reaction Ta(N(CH3)2)3(NH)* → Ta(N(CH3)2)3N* + H* on N-terminated ε-TaN(10-11)
functional: r2SCAN+rVV10//rev-vdW-DF2
remark: this method puts whole depositions too far uphill
reaction energy (each species adsorbed separately): -0.68 eV

(0001) surface of wurtzite CoO bearing 5.7 bridging OH groups per square nanometre, representing cobalt native oxide, reaction C6H6N* + H* → aniline at a full inhibitor layer of aniline (bound by aniline + OH* → C6H6N* + H2O; 3.6 per nm²), 1.40 nm² surface unit cell
functional: rev-vdW-DF2//r2SCAN+rVV10
remark: r2SCAN+rVV10 missed its lab check on layers' densities and losses; this method nearly closes the oxide's gap
reaction energy (to the adsorbed products): 0.33 eV

amorphous Al2O3 with 7.2 OH per nm², reaction O-H* + Hf(NEtMe)4 → O-Hf(NEtMe)3* + HNEtMe (Hf(NEtMe)4 = tetrakis(ethylmethylamido)hafnium), 2.22 nm² cell
functional: HSE06-D3(BJ)//r2SCAN+rVV10
remark: not checked against measurements; one patch of a glass that a learned potential made; the slab has a lower form
reaction energy (from the separated reactants to the adsorbed products): -2.04 eV
reaction energy (from the separated reactants to the separated products): -1.99 eV
desorption energy of the gaseous product: 0.05 eV

reaction NiO(dmap)* → Ni(dmap)* + O* on Ni(111), dmap: 1-dimethylamino-2-propoxide
functional: r2SCAN+rVV10//rev-vdW-DF2
remark: this method puts whole depositions too far uphill
reaction energy (each species adsorbed separately): 0.26 eV

otherwise hydrogen-covered silicon (001)-(2×1) surface, reaction PH2* + H* → PH* + H2(g) (elimination from an adsorbed fragment; the group's H leaves with the other site's H, and its P atom bonds to that site) at the two atoms of one dimer (Si-PH2 and Si-H), surface cell area 2.36 nm²
functional: HSE06-D3(BJ)//r2SCAN+rVV10 with a CCSD(T) cluster correction
remark: not checked against measurements
reaction energy (to the separated products): 1.24 eV
reaction energy (to the adsorbed products, before desorption): 1.17 eV
desorption energy of the gaseous product: 0.07 eV

amorphous HfO2 with 6.7 OH/nm², reaction O-H* + SiMe2(nBu)(NMe2) → O-SiMe2(nBu)* + HNMe2 (SiMe2(nBu)(NMe2) = butyl(dimethylamino)dimethylsilane), 1.19 nm² surface unit cell
functional: rev-vdW-DF2//r2SCAN+rVV10
remark: not checked against measurements; one patch of a glass that a learned potential made
reaction energy (from the separated reactants to the adsorbed products): -1.82 eV
reaction energy (from the separated reactants to the separated products): -0.98 eV
desorption energy of the gaseous product: 0.83 eV

bond scission of adsorbed SiHOH that gives SiOH* and H* on ruthenium (0001)
functional: RPBE//rev-vdW-DF2
remark: not checked against measurements; a bond is so stretched that an adsorbate may be little more than its pieces
reaction energy (each species adsorbed separately): -0.15 eV

CCCCC* formation from the C5* ring on Rh(211), ring-C5: a ring of bare carbon atoms
functional: rev-vdW-DF2
remark: not checked against measurements; the surface itself rearranges
reaction energy (each species adsorbed separately): -1.49 eV

BHOH* → BH* + OH* on Mo(111)
functional: optB88-vdW//rev-vdW-DF2
remark: not checked against measurements
reaction energy (each species adsorbed separately): -0.14 eV

clean (110) surface of GaSb, reaction Al (adatom) + Ga (top layer) → Al (top layer) + Ga (adatom) (an adatom's exchange into the top layer), surface cell area 1.58 nm²
functional: r2SCAN+rVV10
remark: not checked against measurements
reaction energy: -0.35 eV

amorphous SiO2 with 4.1 OH per nm², reaction [C2H3O2]* + MoCl5 → Cl* + [C2H3O2]MoCl4 at a full inhibitor layer of acetic acid (bound by AcOH + OH* → C2H3O2* + H2O; 3.4 per nm²), 1.45 nm² cell
functional: rev-vdW-DF2//r2SCAN+rVV10
remark: not checked against measurements; one patch of a glass that a learned potential made; the slab has a lower form
reaction energy (from the separated reactants to the adsorbed products): -0.82 eV
reaction energy (from the separated reactants to the separated products): -0.07 eV

amorphous Ta2O5 with 4.7 OH per nm², reaction O-H* + Mo(cht)(CO)3 → O-Mo(CO)3(cht·H)* (Mo(cht)(CO)3 = tricarbonyl(cycloheptatriene)molybdenum), 1.27 nm² cell
functional: optB88-vdW//r2SCAN+rVV10
remark: not checked against measurements; one patch of a glass that a learned potential made; the slab has a lower form
reaction energy (from the separated reactants to the adsorbed products): -1.02 eV

the reaction WO2I* → WOI* + O* on Si-terminated tetragonal WSi2(112)
functional: rev-vdW-DF2
remark: this method puts whole depositions too far uphill; the surface itself rearranges
reaction energy (each species adsorbed separately): 0.11 eV

CCHCHCHCC* → CCHCHCHC* + C* on Al/Sc-terminated Al3Sc(111)
functional: optB88-vdW//rev-vdW-DF2
remark: not checked against measurements; an adsorbed atom has sunk below the surface
reaction energy (each species adsorbed separately): -0.59 eV

the reaction (Cp)* → cyclo[CCHCHCHCH]* + H* on Al/Ni-terminated NiAl(110)
functional: r2SCAN+rVV10//rev-vdW-DF2
remark: not checked against measurements
reaction energy (each species adsorbed separately): 0.31 eV

clean Cu(111) surface, reaction MoOCl4 → MoOCl3* + Cl*, 0.88 nm² surface unit cell
functional: optB88-vdW//r2SCAN+rVV10
remark: not checked against measurements
reaction energy (from the separated reactants to the adsorbed products): -2.28 eV

decomposition of chemisorbed or physisorbed CNH2 to surface-bound CNH and H on Al/Co-terminated CoAl(110)
functional: rev-vdW-DF2
remark: not checked against measurements
reaction energy (each species adsorbed separately): 0.01 eV

Cu2O(100) with 5.6 bridging OH per 100 Å² (model for the native oxide on copper), reaction O-H* + MoCl5 → O-MoCl4* + HCl at a full inhibitor layer of ethanol (bound by EtOH + OH* → C2H5O* + H2O; 5.6 per nm²), less one molecule per cell,, 1.43 nm² surface unit cell
functional: optB88-vdW//r2SCAN+rVV10
remark: not checked against measurements; the separated products may be too high
reaction energy (from the separated reactants to the separated products): -0.89 eV

F atom transfer from adsorbed SiF3N(CH3)2 to the Si-terminated NiSi2(111) surface, leaving SiF2N(CH3)2*
functional: r2SCAN+rVV10//rev-vdW-DF2
remark: not checked against measurements
reaction energy (each species adsorbed separately): -0.58 eV

clean Si(001)-(2×1), reaction PH3(g) → PH2* + H* (dissociative adsorption; PH2 goes to the Si atom and H to the P atom) at the two atoms of one dimer (bare Si and bare P), surface cell area 2.36 nm²
functional: HSE06-D3(BJ)//r2SCAN+rVV10
remark: not checked against measurements; its electronic state is in doubt
reaction energy (from the separated reactants to the product): -1.57 eV

surface reaction Ir(CH2CHCH)(CO)3_ads → Ir(CO)3_ads + CH2CHCH_ads at the Al/Ir-terminated (110) surface of IrAl
functional: rev-vdW-DF2
remark: this method puts whole depositions too far uphill
reaction energy (each species adsorbed separately): -0.29 eV

CH3CH2C* → CH3CHC* + H* step on the Si-terminated IrSi(011) slab (axes b < a < c)
functional: r2SCAN+rVV10//rev-vdW-DF2
remark: not checked against measurements
reaction energy (each species adsorbed separately): -0.22 eV

clean Ge(001)-2×1 with −1.5% in-plane biaxial strain, reaction BH3(g) → BH2* + H* (dissociative adsorption) at the two atoms of one dimer (bare Ge and bare Ge), surface cell area 2.48 nm²
functional: r2SCAN+rVV10
remark: not checked against measurements; other bonds change too
reaction energy (from the separated reactants to the product): -1.49 eV

amorphous Si-O-C network in which 9% of the atoms are C and none are H (model stoichiometry Si42C10O64), reaction Si-O + NH3 → Si-NH2 + H-O of one molecule with one Si-O bond, attacked Si centre linked to 3 O and 1 C, at one 1.68 Å bond selected for a low-lying TS and product, leaving O shared by 2 Si at an angle of 125°
functional: r2SCAN+rVV10
remark: this method missed its lab check on reaction energies; the glass is a bond-switching model
reaction energy (from the free gas and the empty glass, negative if favourable): -1.13 eV

AlN(0001) with a mixed 3:1 NH2:NH3 termination, one group on every top Al atom, reaction N-H* + MoOF4 → N-MoOF3* + HF, 1.00 nm² surface unit cell
functional: optB88-vdW//r2SCAN+rVV10
remark: not checked against measurements; other bonds change too; the polar slab has an unscreened field
reaction energy (from the separated reactants to the adsorbed products): -1.33 eV
reaction energy (from the separated reactants to the separated products): -0.63 eV
desorption energy of the gaseous product: 0.70 eV

elementary step CH3NH* + * → CH3* + NH* on Al-terminated RuAl(100)
functional: rev-vdW-DF2
remark: not checked against measurements
reaction energy (each species adsorbed separately): 0.02 eV

H atom transfer from adsorbed CH3CH(CH3)O to the Al-terminated Al3Ti(110) surface, leaving CH3C(CH3)O*
functional: rev-vdW-DF2
remark: not checked against measurements
reaction energy (each species adsorbed separately): 0.95 eV

clean TiN(100), reaction RuO4 → RuO3* + O* at a full inhibitor layer of ethanol (bound by EtOH → C2H5O* + ½ H2; 6.7 per nm²), 1.78 nm² surface unit cell
functional: r2SCAN+rVV10
remark: not checked against measurements; a surface atom is drawn up, over an unknown barrier
reaction energy (from the separated reactants to the adsorbed products): -3.78 eV

reaction Ta(N(CH3)2)2* → Ta(CH3NCH2)(N(CH3)2)* + H* on Si-terminated TaSi2(10-12)
functional: r2SCAN+rVV10//rev-vdW-DF2
remark: this method puts whole depositions too far uphill
reaction energy (each species adsorbed separately): 0.02 eV

amorphous Si2N2O terminated with 1.7 NH2, 3.4 OH and 3.4 NH groups per nm², etch step (*NH)2(*O)Si(OH) + HF(g) → (*NH)2(*O)SiF + H2O(g) (HF replacing OH), attack on the 1.62 Å bond of the Si with pre-reaction bonds to O (1.62, 1.66 Å) and N (1.70, 1.73 Å), in a cell of 1.18 nm²
functional: rev-vdW-DF2//r2SCAN+rVV10
remark: not checked against measurements; its edge-sharing tetrahedra may be unusually reactive; one patch of a glass that a learned potential made; one site of one small amorphous model; the surface is metastable, as it has a lower form
reaction energy (from the separated reactants to the separated products): -0.25 eV
reaction energy (from the separated reactants to the adsorbed products, before desorption): -0.65 eV
desorption energy of the gaseous product: 0.41 eV

clean W(110) surface, reaction MoCl5 → MoCl4* + Cl* at a full inhibitor layer of trimethylamine (bound by NMe3 → C3H8N* + ½ H2; 3.4 per nm²), less one molecule per cell,, 1.48 nm² surface unit cell
functional: optB88-vdW//r2SCAN+rVV10
remark: not checked against measurements; other bonds change too
reaction energy (from the separated reactants to the adsorbed products): -5.36 eV

SiI3_ads → SiI2_ads + I_ads on silicon-terminated tetragonal MoSi2(112)
functional: optB88-vdW//rev-vdW-DF2
remark: not checked against measurements; a pose with a barely broken bond is lower
reaction energy (each species adsorbed separately): -0.41 eV